Formula & Space group & Method & Remark & Computed band gap [eV] & measured \\
\hline
monoclinic ZnCd$_6$Sb$_2$Te$_4$ & C2, No. 5 & r2SCAN+rVV10 & - & 0.73 & - \\
tetragonal Mg$_2$RbCs$_2$Cl$_7$ & I4/mmm, No. 139 & r2SCAN+rVV10 & - & 5.47 & - \\
chalcopyrite-type CuPN$_2$ & - & HSE06+D3 & - & 3.29 & - \\
orthorhombic Ti$_3$O$_4$ & Cmmm, No. 65 & r2SCAN & - & 0.00 & - \\
Rb3CuO2 & P41212 & HSE06 & - & 3.07 & - \\
tetragonal gallium(III) nitride & P4$_2$/mnm, No. 136 & HSE06 & - & 3.19 & GaN (P63mc): band gap 3.4 eV (bulk) \\
monoclinic Hf$_2$Ag$_5$F$_{13}$ & C2/m, No. 12 & r2SCAN+rVV10 & - & 2.18 & - \\
orthorhombic praseodymium cuprate & Cmce, No. 64 & HSE06 & 4f levels left out & 3.33 & - \\